alpha-Al2O3 in R-3c, Si on Al's site, charge -1, no free-carrier scattering, averaged over directions by PBEsol (partly with r2SCAN force constants) + T-matrix and Boltzmann transport (remark: the same calculation in r2SCAN missed its lab check on dopants that give free carriers; the defect's scattering is probably a little low; rough, as a distortion around the defect is nearly unstable) => threshold defect concentration (10% decrease in lattice thermal conductivity κ_lat, 300 K) 1.2e+19 cm^-3, threshold defect concentration (50% decrease in lattice thermal conductivity κ_lat, 300 K) 2.1e+20 cm^-3
Si(100)-(2×1), with one OH and one H on each dimer, and every OH on the same side of the row, O atom (in C5H2F6O2; bonded to H and C; accepting an H bond from O, donating an H bond to O) of reacted hexafluoroacetylacetone (enol) (inserted into a surface Si-Si bond), coverage 0.85 per nm² by r2SCAN ΔSCF on r2SCAN+rVV10 geometries (remark: its lab check passed, but had no case like this; other products may be lower) => O 1s binding energy (referenced to the vacuum level of the adsorbate-free surface, calibrated to one measured line) 538.28 eV
bare a-InGaZnO4, surface Ga atom (bonded to 3 O, and to F of the adsorbate; 1.7 Å below the adsorbate-free surface's top heavy atom; one of 2 alike) beside reacted NF3 (split into NO (with O from the slab, on O), F (on In and Zn) and 2 × F (on Ga)), adsorbate coverage of 0.86 per nm² by PBEsol ΔSCF on r2SCAN+rVV10 geometries (remark: its lab check passed, but had no case like this; one small patch, and a learned potential made the glass; its calibration, in a metal, may not carry over; other products may be lower) => Ga 2p3/2 binding energy (referenced to the vacuum level of the adsorbate-free surface, calibrated to one measured line) 1122.66 eV
amorphous HfO2 surface with an OH density of 6.7 nm⁻², reaction O-H* + Hf(OtBu)4 → O-Hf(OtBu)3* + tBuOH (Hf(OtBu)4 = tetrakis(tert-butoxo)hafnium) at a full inhibitor layer of butanethiol (bound by BuSH + OH* → C4H9S* + H2O; 3.3 per nm²), less one molecule per cell,, supercell area 1.19 nm², p_gas = 10 Pa by transition-state theory on HSE06-D3(BJ)//r2SCAN+rVV10 (remark: not checked against measurements; an unconfirmed saddle; one patch of a glass that a learned potential made; with estimated vibrations) => base-10 logarithm of the reverse rate coefficient in s⁻¹ at 250 °C 11.3, log10 of the reaction probability per surface collision at 250 °C -4.2
amorphous Ga-Zn oxide (Ga:Zn = 2:1), O atom (bonded to 2 Ga and 1 Zn; 2.93 Å from the defect) at interstitial H (charge -1; as H on metal; nearest metals Zn at 1.7 Å, Zn at 1.8 Å, Zn at 1.9 Å, Ga at 3.1 Å and Ga at 3.5 Å) by r²SCAN (remark: not checked against measurements; a learned potential made the glass; usually not the lowest form at this charge; includes a lasting rearrangement of the glass; without the cell's charged background, about 0.2 eV higher per unit of positive charge; with the core hole its sign may differ) => O 1s binding energy shift in the initial-state approximation, relative to the O mean in the pristine film -0.43 eV, initial-state contribution to the O 1s binding energy shift, referenced to the same atom with no defect present 0.05 eV
dissociation of adsorbed MoO(OH)Cl into adsorbed MoO(OH) and Cl on Mo/N-terminated β-Mo2N(001) by RPBE//rev-vdW-DF2 => reaction barrier measured from the adsorbed reactant 0.12 eV
Al-terminated Al3Ti(110) slab with O substituted at one Al site 5.4 Å below the surface, O moves off-site on relaxation by r2SCAN+rVV10 on rescaled rev-vdW-DF2 geometries (remark: the same calculation in rev-vdW-DF2 missed its lab check on pure metals) => O_Al defect formation energy with chemical potentials from gas-phase H2O minus H2 for O and the elemental solid for Al 1.64 eV
Ru atom inserted into amorphous Ga2O3, averaged over the lowest-energy site in each cell by PBEsol on r2SCAN geometries (remark: not checked against measurements; a learned potential made the glass; charge or spin leaves the guest in some cells; this method may prefer other sites; an electronic state is unsure; a charge between them is left out, as it didn't stay on the guest; inside a band) => (1−/2+) thermodynamic transition level above the valence band edge 2.10 eV
ferroelectric t-PbTiO3(001) (P4mm) between (001)-oriented vanadium plates with no voltage across them, 16 cation planes thick, ending in TiO2 below and PbO above, bcc V strained to fit the film, abrupt single-domain model, polarized toward the top interface by r2SCAN+rVV10 (remark: not checked against measurements; the electrode is strained by up to 7.9%; carriers spilled into the film in r2SCAN+rVV10, so barriers and fields reflect a pinned band edge, not the interface) => out-of-plane E-field in the film (negative if depolarizing) 0.3 MV/cm
aqueous conversion of [Fe(C2H3N3)(H2O)5]³⁺ (octahedral, sextet, ligand bound by 1 ring N, protonated at ring N) to [Fe(C2H4N3)(OH)(H2O)4]³⁺ (octahedral, sextet, ligand bound by 1 ring N, protonated at ring N ×2), balanced by liquid water; ligand, in any protonation state: 1,2,4-triazole by r2SCAN-D4/SMD//B3LYP-D4 with no outer waters (remark: not checked against measurements) => ΔG°(25 °C) 5.2 kJ/mol
a shorted capacitor of tetragonal (P4mm) KNbO3 (001) between Al(001) electrodes, 17 cation planes thick, ending in KO, fcc Al strained to fit the film, abrupt single-domain model, planes counted from the interface that the polarization points away from by r2SCAN+rVV10 (remark: not checked against measurements; an electrode reconstructed) => out-of-plane polar off-centering of cations relative to anions in cation plane 1 0.30 Å, out-of-plane polar off-centering of cations relative to anions in cation plane 2 0.08 Å, out-of-plane polar off-centering of cations relative to anions in cation plane 3 0.08 Å, out-of-plane polar off-centering of cations relative to anions in cation plane 4 0.11 Å, out-of-plane polar off-centering of cations relative to anions in cation plane 5 0.06 Å, out-of-plane polar off-centering of cations relative to anions in cation plane 6 0.11 Å
unsupported 6-cation-layer (100) slab cleaved from ferroelectric o-ZrO2 (Pca21), polar axis c, 1×2 cell, bare, doped with 1 Ge for Zr per 51 Å² cell, dopants in the outermost cation layer by r2SCAN on r2SCAN+rVV10 geometries (remark: the same calculation in r2SCAN+rVV10 missed its lab check; includes the doped film's leaving its phase with the dopants in the middle) => segregation energy from the film's middle (negative if favorable) -0.244 eV per Ge
cubic yttrium(III) oxide in Ia-3, #206, Li interstitial defect (Li(i)), optimal growth conditions for doping, Li at 0 eV on a chemical-potential scale where the pure element is 0 by r2SCAN with HSE06 band edges (remark: a lower state may be missing; not checked against measurements) => formation energy at the VBM for charge state +1 -3.75 eV, energy of defect formation with the Fermi level at the gap centre -0.92 eV
Si0.5Ge0.5(100)-2×1 capped with one H per dimer atom, etch step F2(g) → F (on a further Si and a further Ge) + F (on its neighbour Si), with the surface's Si-Ge parted (the first reaction of F2 near the Ge-Si dimer bond of (*Ge)2(*SiH)GeH), 1.22 nm² surface cell by r2SCAN+rVV10 (remark: not checked against measurements; one random arrangement of the alloy) => reaction energy from the separated reactants to the product -5.94 eV
transition state in the aqueous cleavage of the Ga-N bond of GaCl2(H2O)-NH2 (a cluster model of GaN) by water, 3 further explicit waters, in pure water, hydrolysis; at this point: Ga-N breaks by B3LYP-D4/C-PCM => Ga–N_LG distance (LG: leaving group) 2.951 Å, absolute value of the imaginary frequency 142 cm-1
the reaction SiHN(CH3)2* → N(CH3)2* + SiH* on Si/Ti-terminated C54-TiSi2(131) (axes a < b < c) by RPBE//rev-vdW-DF2 => reaction barrier measured from the adsorbed reactant 0.22 eV